Simulation summary

Fe2Li2PAs (No. 99) / MACE-MPA-0 (machine-learned potential) / G_Hill: 39.71 GPa / Hill Young's modulus EH: 100.2 GPa / elastic stiffness constant C11: 124.1 GPa / elastic stiffness constant C12: 56.16 GPa / elastic stiffness constant C13: 40.80 GPa / elastic stiffness constant C33: 108.6 GPa
Hg2SSe (No. 156) / DFT (PBEsol) (remark: doubtful) / G_Hill: 13.90 GPa / Hill Young's modulus EH: 38.45 GPa / elastic stiffness constant C11: 73.58 GPa / elastic stiffness constant C12: 49.56 GPa / elastic stiffness constant C13: 39.68 GPa / elastic stiffness constant C33: 87.76 GPa
Al5InN5As (No. 156) / MACE-MPA-0 (machine-learned potential) / G_Hill: 51.26 GPa / Hill Young's modulus EH: 137.2 GPa / elastic stiffness constant C11: 215.9 GPa / elastic stiffness constant C12: 85.75 GPa / elastic stiffness constant C13: 107.6 GPa / elastic stiffness constant C33: 250.7 GPa
Cs2ReCl6 (cesium hexachlororhenate(IV)) (No. 225) / DFT (PBE) / G_Hill: 4.92 GPa / Hill Young's modulus EH: 12.59 GPa / elastic stiffness constant C11: 14.90 GPa / elastic stiffness constant C12: 6.75 GPa / elastic stiffness constant C44: 5.58 GPa / largest on-site spin moment: 2.198 Bohr magnetons
Ni3Pt3Fe2 (No. 65) / EAM (force field) / G_Hill: 49.07 GPa / Hill Young's modulus EH: 135.7 GPa
InAlP2 (P-4m2) / PET-OMat-S (machine-learned potential) / G_Hill: 37.57 GPa / Hill Young's modulus EH: 95.83 GPa / elastic stiffness constant C11: 129.6 GPa / elastic stiffness constant C12: 30.99 GPa / elastic stiffness constant C13: 54.11 GPa / elastic stiffness constant C33: 102.2 GPa
wurtzite cuprous hydride / PBE+D3(BJ) / G_Hill: 35.22 GPa / Hill Young's modulus EH: 96.71 GPa / elastic stiffness constant C11: 173.1 GPa / elastic stiffness constant C12: 105.5 GPa / elastic stiffness constant C13: 102.8 GPa
MoWGe2Si2 (No. 38) / PET-OMAD-S (machine-learned potential) / G_Hill: 148.0 GPa / Hill Young's modulus EH: 353.9 GPa / Poisson's ratio from the Hill-averaged bulk and shear moduli: 0.196 / polycrystalline longitudinal sound velocity: 6.431 km s⁻¹ / polycrystalline shear wave velocity: 3.955 km s⁻¹ / Debye temperature from elastic constants: 538.1 K